Computed values

cubic ordered Ga₀.₇₅Al₀.₂₅P in P-43m, Cd-for-Al substitution, an ordered alloy by DFT (r2SCAN) -> net atomic charge of Cd from Bader analysis, defect charge state 0 0.59 e, net atomic charge of Cd from Bader analysis, defect charge state -1 0.58 e